Computed values

With r2SCAN+SOC, we obtain for In2Ag2MgSr (space group P-3m1, No. 164) a volume of 24.8 Å³/atom.